HSE06@PBE gives the ordered CdS0.5Se0.5 (11-20) surface (#156) (film 8.4 angstroms in thickness) a calculated direct band gap of 2.523 eV. HSE06 gives the neutral Ga vacancy (site 1 of 2) in Zn3Ga2Se6 (#146) (calculated in a cell of 44 atoms) a calculated widest DOS gap near the Fermi level EF of 1.645 eV, a calculated E_LUMO − E_HOMO of 0.146 eV, a total spin moment ms of the cell of 3 μB and a highest spin moment of any atom of 0.466 μB. r2SCAN gives Mn at the Ni position in Zr3IrNi2Zn3 (#189) (1 of 6 replaced) a unit cell dimension a of 7.077 Å, a cell length c of 3.301 Å, an average nearest-neighbor distance at the 9-coordinate dopant site of 2.650 Å and a change in average atomic volume of 0.130 %. optB86b-vdW gives ScTiIrNi (#216) a DOS near EF (about ±0.4 eV) of 0.905 states/eV per atom. HSE06 predicts that N substituting for O (3-fold site) in Na2BiSbO4 (C2) (1 in 16) (remark: doubtful: it includes the strain energy of another functional's geometry) has a substitutional energy of 4.66 eV. HSE06 gives the Bi3AsTe3 (010) surface (#11) (film 8.6 angstroms in thickness) an EA of 4.57 eV. LDA gives the TaIrNiZn (100) surface (#119) (film 7.8 angstroms in thickness) a WF of 4.98 eV. r2SCAN+D3(BJ)-ATM gives Bi at the Te position (site 2 of 3) in HgZn5Se3Te3 (#8) (1 of 9 replaced) (remark: doubtful) a substitutional energy of 2.15 eV. vdW-DF-cx predicts that the neutral Ir vacancy (site 2 of 3) in Ca2Ir4ZnGa3 (#115) (calculated in a cell of 40 atoms) has a DOS near EF (about ±0.4 eV) of 0.404 states/eV per atom. PBEsol predicts that the neutral Cu vacancy in Cu2InO4 (#88) (calculated in a cell of 28 atoms) has a DOS near EF (about ±0.4 eV) of 0.275 states/eV per atom, a total spin moment ms of the cell of 0.000 μB and a highest spin moment of any atom of 0.000 μB. PBEsol+DMFT predicts that FePt2Ni (#123) has a largest screened d-shell local moment in the paramagnetic phase of 2.818 μB and a maximum instantaneous local moment of a d shell of 2.982 μB. r2SCAN+rVV10 gives Te substituting for Sn in α-SnO (P4/nmm) (1 in 16) a unit cell dimension a of 3.852 Å, a cell length c of 4.741 Å, an average nearest-neighbor distance at the 4-coordinate dopant site of 2.176 Å and a change in average atomic volume of 2.705 %. HSE06@PBE predicts that the Ga6SbAs5 (10-10) surface (#157) (film 18.2 angstroms in thickness) has a calculated band gap Eg of 1.32 eV. PBEsol+SOC predicts that the MnIr5 (010) surface (#65) (film 11.4 angstroms in thickness) has a magnetic moment per atom of 0.31 Bohr magnetons per atom. LDA gives a (110)-cut slab of W6Ag (t_film ≈ 8 Å, surface ∥ parent {521}_cubic, outermost W → Re) a WF of 4.65 eV. WC predicts that Ag10Te4SeS (#5) (remark: doubtful: it includes the strain energy of another functional's geometry) has an E_f of 0.10 eV/atom. HSE06 gives Br at the Se position (4-fold site) in W4AlSe8 (#216) (1 of 16 replaced) a DOS near EF (about ±0.4 eV) of 0.242 states/eV per atom. GAM predicts that Hf2TaGe2 (P4/mbm) has a DOS near EF (about ±0.2 eV) of 0.380 states/eV per atom. HSE06 predicts that the MgGa2 (0001) surface (#194) (film 10.2 angstroms in thickness) (remark: doubtful: it includes the strain energy of another functional's geometry) has a γ_surf of 1.33 J/m2. optB88-vdW predicts that Ba at the Cs position (site 2 of 2) in Cs2GeSe4 (#12) (1 of 12 replaced) (remark: doubtful: it includes the strain energy of another functional's geometry) has a substitutional energy of -0.78 eV. PBEsol+DMFT predicts that Ti9InGa2N3 (#164) has a calculated band gap Eg of 0.00 eV. r2SCAN predicts that Ga at the In position (6-fold site) in CaMnIn4Se8 (#160) (1 of 8 replaced) has a DOS near EF (about ±0.4 eV) of 0.090 states/eV per atom, a spin polarization near EF of 86.47 %, a total spin moment ms of the cell of 9.923 μB and a highest spin moment of any atom of 4.494 μB. HSE06 gives the PtAu3 (110) surface (#47) (film 11.6 angstroms in thickness) a DOS near EF (about ±0.2 eV) of 0.261 states/eV per atom. HSE06 gives a neutral Ga vacancy (site 2 of 4) in Ga4AlAsSb4 (Cm) (30-atom cell, from the pure elements) (remark: doubtful: it includes the strain energy of another functional's geometry) a defect formation energy of 3.28 eV.